Crystal; System; Theory; Remark; Lowest bound-state energy found, referenced to the separated reactants [eV]
(01-12) surface of α-AlF3 at its pentacoordinate site; ligand transfer F* + SiCl4 → Cl* + SiFCl3, which hands Cl to a top Al atom (originally bonded to 5 F), 1.92 nm² cell; HSE06-D3(BJ)//r2SCAN+rVV10; not checked against measurements; -1.26
fluorinated β-Ga2O3(010), with 11.6 F per nm²; ligand transfer F* + CH3COCl → Cl* + CH3COF, which hands Cl to a top Ga atom (originally bonded to 3 F and 2 O), 1.37 nm² cell; ωB97M-V//r2SCAN+rVV10; "not checked against measurements; the surface is metastable, as it has a lower form"; -1.70